Q: What does r2SCAN+SOC give for hole carriers in ordered Mg0.5Zn0.5Se [P3m1]?
A: The thermopower S with 1e+18 carriers/cm³ at 900 K is 723 μV K⁻¹, the thermopower S with 1e+19 carriers/cm³ at 900 K is 525 μV K⁻¹, the thermopower S with 1e+20 carriers/cm³ at 900 K is 329 μV K⁻¹ and the thermopower S with 1e+21 carriers/cm³ at 900 K is 154 μV K⁻¹.

Task: estimate the r2SCAN+SOC result for hole carriers in HfGe2O6 [C2/c].
Answer: thermopower S with 1e+18 carriers/cm³ at 900 K 824 μV K⁻¹, thermopower S with 1e+19 carriers/cm³ at 900 K 626 μV K⁻¹, thermopower S with 1e+20 carriers/cm³ at 900 K 428 μV K⁻¹ and thermopower S with 1e+21 carriers/cm³ at 900 K 234 μV K⁻¹

Q: What does HSE06+SOC give for hole carriers in La2MgPtO6 [R-3]?
A: The thermopower S with 1e+18 carriers/cm³ at 900 K is 809 μV K⁻¹, the thermopower S with 1e+19 carriers/cm³ at 900 K is 611 μV K⁻¹, the thermopower S with 1e+20 carriers/cm³ at 900 K is 412 μV K⁻¹ and the thermopower S with 1e+21 carriers/cm³ at 900 K is 213 μV K⁻¹.

Task: estimate the r2SCAN+SOC result for hole carriers in PtS4F [P-1].
Answer: thermopower S with 1e+18 carriers/cm³ at 900 K 745 μV K⁻¹, thermopower S with 1e+19 carriers/cm³ at 900 K 547 μV K⁻¹, thermopower S with 1e+20 carriers/cm³ at 900 K 350 μV K⁻¹ and thermopower S with 1e+21 carriers/cm³ at 900 K 165 μV K⁻¹

Q: What does HSE06+SOC give for electron carriers in Li5GaS4 [P21/m]?
A: The thermopower S with 1e+18 carriers/cm³ at 900 K is -593 μV K⁻¹, the thermopower S with 1e+19 carriers/cm³ at 900 K is -396 μV K⁻¹, the thermopower S with 1e+20 carriers/cm³ at 900 K is -215 μV K⁻¹ and the thermopower S with 1e+21 carriers/cm³ at 900 K is -92 μV K⁻¹.

Task: estimate the r2SCAN+SOC result for electron carriers in BaSr2O3 [Immm].
Answer: thermopower S with 1e+18 carriers/cm³ at 900 K -657 μV K⁻¹, thermopower S with 1e+19 carriers/cm³ at 900 K -459 μV K⁻¹, thermopower S with 1e+20 carriers/cm³ at 900 K -266 μV K⁻¹ and thermopower S with 1e+21 carriers/cm³ at 900 K -98 μV K⁻¹

Q: What does HSE06+SOC give for electrons in Ge2TeS [P21/m]?
A: The thermopower S with 1e+18 carriers/cm³ at 900 K is -356 μV K⁻¹, the thermopower S with 1e+19 carriers/cm³ at 900 K is -463 μV K⁻¹, the thermopower S with 1e+20 carriers/cm³ at 900 K is -285 μV K⁻¹ and the thermopower S with 1e+21 carriers/cm³ at 900 K is -146 μV K⁻¹.

Task: estimate the r2SCAN+SOC result for hole carriers in Li2Si [R-3m] (remark: The undoped crystal's own electrons and holes change the coefficient by 10 μV/K or more up to 10²¹ per cm³ at 300 K, up to 10²¹ at 600 K and up to 10²¹ at 900 K, and the second set's often at heavier doping and lower temperature too. Those values, of which some even have their sign reversed, hang on the overlap, and on giving electrons and holes the same relaxation time. r2SCAN can close a real gap. HSE06 gives these bands no gap).
Answer: thermopower S with 1e+18 carriers/cm³ at 900 K -8 μV K⁻¹, thermopower S with 1e+19 carriers/cm³ at 900 K -8 μV K⁻¹, thermopower S with 1e+20 carriers/cm³ at 900 K -8 μV K⁻¹ and thermopower S with 1e+21 carriers/cm³ at 900 K -9 μV K⁻¹

Task: estimate the r2SCAN+SOC result for electron carriers in CsCO2N5 [C2/c] (remark: The electrons are so heavy that they may hop rather than move in bands, which the calculation assumes).
Answer: thermopower S with 1e+18 carriers/cm³ at 900 K -864 μV K⁻¹, thermopower S with 1e+19 carriers/cm³ at 900 K -666 μV K⁻¹, thermopower S with 1e+20 carriers/cm³ at 900 K -467 μV K⁻¹ and thermopower S with 1e+21 carriers/cm³ at 900 K -265 μV K⁻¹

Q: What does HSE06+SOC give for electron carriers in wolframite InTaO4?
A: The thermopower S with 1e+18 carriers/cm³ at 900 K is -742 μV K⁻¹, the thermopower S with 1e+19 carriers/cm³ at 900 K is -544 μV K⁻¹, the thermopower S with 1e+20 carriers/cm³ at 900 K is -348 μV K⁻¹ and the thermopower S with 1e+21 carriers/cm³ at 900 K is -176 μV K⁻¹.

Task: estimate the r2SCAN+SOC result for hole carriers in thortveitite-type In2Si2O7 (remark: The holes are so heavy that they may hop rather than move in bands, which the calculation assumes).
Answer: thermopower S with 1e+18 carriers/cm³ at 900 K 898 μV K⁻¹, thermopower S with 1e+19 carriers/cm³ at 900 K 700 μV K⁻¹, thermopower S with 1e+20 carriers/cm³ at 900 K 501 μV K⁻¹ and thermopower S with 1e+21 carriers/cm³ at 900 K 302 μV K⁻¹

Q: What does r2SCAN+SOC give for electrons in FeGa3 [P42/mnm] (remark: The undoped crystal's own electrons and holes change the coefficient by 10 μV/K or more up to 10¹⁹ per cm³ at 600 K and up to 10²⁰ at 900 K, and the second set's often at heavier doping and lower temperature too. Those values hang on the gap, and on giving electrons and holes the same relaxation time. HSE06 gives these bands a gap of 0.94 eV)?
A: The thermopower S with 1e+18 carriers/cm³ at 900 K is -58 μV K⁻¹, the thermopower S with 1e+19 carriers/cm³ at 900 K is -137 μV K⁻¹, the thermopower S with 1e+20 carriers/cm³ at 900 K is -368 μV K⁻¹ and the thermopower S with 1e+21 carriers/cm³ at 900 K is -234 μV K⁻¹.

Task: estimate the HSE result for electrons in TbAsO4 [I41/amd].
Answer: thermopower S with 1e+18 carriers/cm³ at 900 K -534 μV K⁻¹, thermopower S with 1e+19 carriers/cm³ at 900 K -338 μV K⁻¹ and thermopower S with 1e+20 carriers/cm³ at 900 K -157 μV K⁻¹

Task: estimate the r2SCAN+SOC result for electron carriers in BaTa2O6 [Pbam].
Answer: thermopower S with 1e+18 carriers/cm³ at 900 K -743 μV K⁻¹, thermopower S with 1e+19 carriers/cm³ at 900 K -545 μV K⁻¹, thermopower S with 1e+20 carriers/cm³ at 900 K -348 μV K⁻¹ and thermopower S with 1e+21 carriers/cm³ at 900 K -160 μV K⁻¹

Q: What does HSE06+SOC give for hole carriers in RbNa2BO3 [Pmmn]?
A: The thermopower S with 1e+18 carriers/cm³ at 900 K is 792 μV K⁻¹, the thermopower S with 1e+19 carriers/cm³ at 900 K is 594 μV K⁻¹, the thermopower S with 1e+20 carriers/cm³ at 900 K is 396 μV K⁻¹ and the thermopower S with 1e+21 carriers/cm³ at 900 K is 203 μV K⁻¹.

Q: What does HSE06+SOC give for electrons in ZnAs2 [P21/c]?
A: The thermopower S with 1e+18 carriers/cm³ at 900 K is -506 μV K⁻¹, the thermopower S with 1e+19 carriers/cm³ at 900 K is -340 μV K⁻¹, the thermopower S with 1e+20 carriers/cm³ at 900 K is -202 μV K⁻¹ and the thermopower S with 1e+21 carriers/cm³ at 900 K is -93 μV K⁻¹.

Q: What does r2SCAN+SOC give for electron carriers in Sr2Ti6O11N2 [Cm]?
A: The thermopower S with 1e+18 carriers/cm³ at 900 K is -775 μV K⁻¹, the thermopower S with 1e+19 carriers/cm³ at 900 K is -576 μV K⁻¹, the thermopower S with 1e+20 carriers/cm³ at 900 K is -378 μV K⁻¹ and the thermopower S with 1e+21 carriers/cm³ at 900 K is -185 μV K⁻¹.

Q: What does HSE06+SOC give for electrons in BaYCuTeSe2 [Cmcm]?
A: The thermopower S with 1e+18 carriers/cm³ at 900 K is -575 μV K⁻¹, the thermopower S with 1e+19 carriers/cm³ at 900 K is -378 μV K⁻¹, the thermopower S with 1e+20 carriers/cm³ at 900 K is -189 μV K⁻¹ and the thermopower S with 1e+21 carriers/cm³ at 900 K is -58 μV K⁻¹.

Task: estimate the HSE result for electron carriers in Nd2O2(CN2) [P-3m1].
Answer: thermopower S with 1e+18 carriers/cm³ at 900 K -720 μV K⁻¹, thermopower S with 1e+19 carriers/cm³ at 900 K -523 μV K⁻¹, thermopower S with 1e+20 carriers/cm³ at 900 K -329 μV K⁻¹ and thermopower S with 1e+21 carriers/cm³ at 900 K -151 μV K⁻¹

Task: estimate the r2SCAN+SOC result for electron carriers in ordered Sr0.75Ca0.25HfO3 [Pm].
Answer: thermopower S with 1e+18 carriers/cm³ at 900 K -672 μV K⁻¹, thermopower S with 1e+19 carriers/cm³ at 900 K -475 μV K⁻¹, thermopower S with 1e+20 carriers/cm³ at 900 K -285 μV K⁻¹ and thermopower S with 1e+21 carriers/cm³ at 900 K -133 μV K⁻¹

Q: What does r2SCAN+SOC give for electron carriers in BaNb4O11 [P6322]?
A: The thermopower S with 1e+18 carriers/cm³ at 900 K is -800 μV K⁻¹, the thermopower S with 1e+19 carriers/cm³ at 900 K is -601 μV K⁻¹, the thermopower S with 1e+20 carriers/cm³ at 900 K is -403 μV K⁻¹ and the thermopower S with 1e+21 carriers/cm³ at 900 K is -208 μV K⁻¹.

Task: estimate the r2SCAN+SOC result for holes in rhombohedral BiAlO3 [R3c].
Answer: thermopower S with 1e+18 carriers/cm³ at 900 K 873 μV K⁻¹, thermopower S with 1e+19 carriers/cm³ at 900 K 675 μV K⁻¹, thermopower S with 1e+20 carriers/cm³ at 900 K 477 μV K⁻¹ and thermopower S with 1e+21 carriers/cm³ at 900 K 279 μV K⁻¹

Q: What does r2SCAN+SOC give for electrons in hexagonal ZrO [P-62m] (remark: The undoped crystal's own electrons and holes change the coefficient by 10 μV/K or more up to 10²⁰ per cm³ at 300 K, up to 10²⁰ at 600 K and up to 10²⁰ at 900 K, and the second set's often at heavier doping and lower temperature too. Those values, of which some even have their sign reversed, hang on the overlap, and on giving electrons and holes the same relaxation time. r2SCAN can close a real gap. HSE06 gives these bands no gap)?
A: The thermopower S with 1e+18 carriers/cm³ at 900 K is 2 μV K⁻¹, the thermopower S with 1e+19 carriers/cm³ at 900 K is -1 μV K⁻¹, the thermopower S with 1e+20 carriers/cm³ at 900 K is -23 μV K⁻¹ and the thermopower S with 1e+21 carriers/cm³ at 900 K is -85 μV K⁻¹.

Q: What does HSE06+SOC give for electron carriers in SrTiO3 [P4mm]?
A: The thermopower S with 1e+18 carriers/cm³ at 900 K is -732 μV K⁻¹, the thermopower S with 1e+19 carriers/cm³ at 900 K is -534 μV K⁻¹, the thermopower S with 1e+20 carriers/cm³ at 900 K is -341 μV K⁻¹ and the thermopower S with 1e+21 carriers/cm³ at 900 K is -168 μV K⁻¹.

Task: estimate the HSE06+SOC result for electrons in CaRu2P2 [I4/mmm].
Answer: thermopower S with 1e+18 carriers/cm³ at 900 K -2 μV K⁻¹, thermopower S with 1e+19 carriers/cm³ at 900 K -2 μV K⁻¹, thermopower S with 1e+20 carriers/cm³ at 900 K -2 μV K⁻¹ and thermopower S with 1e+21 carriers/cm³ at 900 K -2 μV K⁻¹

Task: estimate the HSE06+SOC result for hole carriers in CuGaSeS [I212121].
Answer: thermopower S with 1e+18 carriers/cm³ at 900 K 722 μV K⁻¹, thermopower S with 1e+19 carriers/cm³ at 900 K 524 μV K⁻¹, thermopower S with 1e+20 carriers/cm³ at 900 K 330 μV K⁻¹ and thermopower S with 1e+21 carriers/cm³ at 900 K 161 μV K⁻¹

Q: What does r2SCAN+SOC give for hole carriers in RbScS2 [R-3m]?
A: The thermopower S with 1e+18 carriers/cm³ at 900 K is 697 μV K⁻¹, the thermopower S with 1e+19 carriers/cm³ at 900 K is 499 μV K⁻¹, the thermopower S with 1e+20 carriers/cm³ at 900 K is 303 μV K⁻¹ and the thermopower S with 1e+21 carriers/cm³ at 900 K is 128 μV K⁻¹.

Q: What does r2SCAN+SOC give for hole carriers in ordered Hf0.75Zr0.25S2 [R-3m] (remark: The undoped crystal's own electrons and holes change the coefficient by 10 μV/K or more up to 10¹⁸ per cm³ at 900 K, and the second set's often at heavier doping and lower temperature too. Those values hang on the gap, and on giving electrons and holes the same relaxation time. r2SCAN usually makes a gap too narrow. HSE06 gives these bands a gap of 1.69 eV)?
A: The thermopower S with 1e+18 carriers/cm³ at 900 K is 671 μV K⁻¹, the thermopower S with 1e+19 carriers/cm³ at 900 K is 529 μV K⁻¹, the thermopower S with 1e+20 carriers/cm³ at 900 K is 332 μV K⁻¹ and the thermopower S with 1e+21 carriers/cm³ at 900 K is 146 μV K⁻¹.

Q: What does HSE06+SOC give for electron carriers in Ag2SeO4 [Fddd]?
A: The thermopower S with 1e+18 carriers/cm³ at 900 K is -510 μV K⁻¹, the thermopower S with 1e+19 carriers/cm³ at 900 K is -314 μV K⁻¹ and the thermopower S with 1e+20 carriers/cm³ at 900 K is -137 μV K⁻¹.

Q: What does HSE06+SOC give for holes in BaSr2CaSb2O [I4mm]?
A: The thermopower S with 1e+18 carriers/cm³ at 900 K is 572 μV K⁻¹, the thermopower S with 1e+19 carriers/cm³ at 900 K is 376 μV K⁻¹, the thermopower S with 1e+20 carriers/cm³ at 900 K is 190 μV K⁻¹ and the thermopower S with 1e+21 carriers/cm³ at 900 K is 73 μV K⁻¹.

Q: What does HSE06+SOC give for electron carriers in YbMgNiH4 [P213]?
A: The thermopower S with 1e+18 carriers/cm³ at 900 K is -794 μV K⁻¹, the thermopower S with 1e+19 carriers/cm³ at 900 K is -596 μV K⁻¹, the thermopower S with 1e+20 carriers/cm³ at 900 K is -398 μV K⁻¹ and the thermopower S with 1e+21 carriers/cm³ at 900 K is -201 μV K⁻¹.

Q: What does HSE06+SOC give for electron carriers in ordered Cd0.5Zn0.5Se [P-4m2]?
A: The thermopower S with 1e+18 carriers/cm³ at 900 K is -375 μV K⁻¹, the thermopower S with 1e+19 carriers/cm³ at 900 K is -189 μV K⁻¹ and the thermopower S with 1e+20 carriers/cm³ at 900 K is -64 μV K⁻¹.